Computed values

## AlB4N5 (R3m), at 15 GPa
DFT (r2SCAN) results
computed minimum direct band gap: 4.575 eV